DFT results

wurtzite Al0.75Sc0.25N with Ca on 6.25% of the cation sites and compensating vacancies on 2.08% of the N sites, stress-free, one quasi-random Al33Sc12Ca3N47 cell, single domain
functional: r2SCAN meta-GGA
remark: not checked against measurements
C11: 274 GPa
C12: 133 GPa
C13: 105 GPa
C33: 191 GPa
C44: 96 GPa

V_O defect in the vicinity of the polar-face 4H-SiC/nitrided SiO₂ interface, 0.6 Å into the amorphous SiO2 from interface 2, the C face, (000-1), of 4H-SiC against nitrided SiO2, at a site bonded to 1 C + 1 Si
functional: HSE06 hybrid DFT
remark: one site in one model
total spin magnetization in charge state -2: 0.00 μB
minimum C-Si distance across the vacancy (q = -2): 4.39 Å

aqueous cleavage of the Si-F bond of Si(OSiH3)(OH)2-F (a cluster model of fluorinated SiO2) by acid hydrolysis with H3O⁺, associative alternative to the lowest reaction path identified, at 1 M etchant with 3 more explicit waters
functional: LC-ωPBE-D3(BJ)/SMD//B3LYP-D4
remark: this method missed its lab check; probably too high, as the hydronium must stay beside the bond
largest free energy barrier at 25 °C measured from the reactants or any preceding minimum: 104.1 kJ mol⁻¹

Mg on Ga's site with added H near the interface of amorphous HfO2 on amorphous InGa3Zn2O8, 2.9 Å into the amorphous InGa3Zn2O8 from interface 1
functional: HSE06 hybrid DFT
remark: one site in one model; a metastable level; this method missed its lab check
+2/+1 CTL referenced to the VBM of amorphous InGa₃Zn₂O₈: 1.38 eV
+1/0 CTL referenced to the VBM of amorphous InGa₃Zn₂O₈: 1.05 eV

gas-phase reaction AlMeCl2(CO) → AlMeCl2 + CO
functional: a collision-limit estimate on CCSD(T)//PBE0-D3(BJ)
remark: not checked against measurements; at the collision or kT/h limit
upper limit of log10 k∞ (k∞ in s⁻¹) at 200 °C: 13.0
upper limit of log10 k∞ (k∞ in s⁻¹) at 300 °C: 13.1

amorphous In-Ga-Zn-O (In:Ga:Zn = 1:3:2), O atom (bonded to 1 In, 1 Ga and 1 Zn; 3.99 Å from the defect) at interstitial H (charge +1; as a hydroxyl; nearest metals Ga at 2.3 Å, Zn at 2.7 Å, In at 2.7 Å, Ga at 2.9 Å and In at 2.9 Å)
functional: HSE06 on r2SCAN geometries
remark: such values missed their lab check; a learned potential made the glass
oxygen-17 quadrupolar coupling C_Q: 5.17 MHz

OH-terminated amorphous InGaZnO₄ (6.9 OH nm⁻²), reaction O-H* + Ru(EtCp)2 → O-Ru(EtCp)* + EtCpH (Ru(EtCp)2 = bis(ethylcyclopentadienyl)ruthenium) at a full inhibitor layer of butanethiol (bound by BuSH + OH* → C4H9S* + H2O; 5.2 per nm²), less one molecule per cell,, 1.16 nm² periodic slab model
functional: r2SCAN+rVV10
remark: not checked against measurements; a higher saddle may lie on the way; a lower path may exist; a spectator ligand has slipped on or left its metal; one patch of a glass that a learned potential made; the reference layer relaxed to a lower form; the slab has a lower form
apparent activation energy relative to the separated reactants: 3.54 eV
reaction barrier from the adsorbed state: 4.24 eV
inhibitor-induced shift in transition-state energy (inhibited minus uninhibited surface, each at its best site): 2.92 eV

acid dissociation [Sb(OH)(H₂O)₄]²⁺ ⇌ [Sb(OH)₂(H₂O)₂]⁺ + H₂O + H⁺ in water
functional: ωB97M-V/SMD//B3LYP-D4 with no outer waters and a literature proton hydration energy
remark: this method missed its lab check; the method's mean absolute error on like measurements is 4.1 log units
pK_a at 25 °C: -10.0
standard reaction Gibbs energy at 25 °C: -56.9 kJ mol⁻¹